DFT results

Crystal; Case; Method; Remark; Solute segregation energy, referenced to a substitutional site in bulk Cu (negative values favour segregation) [eV]
fcc Cu Σ3(112)[1-10] symmetrical tilt grain boundary with Co solute; solute at the Cu site with the most free volume, 1 atom per 0.63 nm²; DFT (r2SCAN); this method missed its lab check; 0.07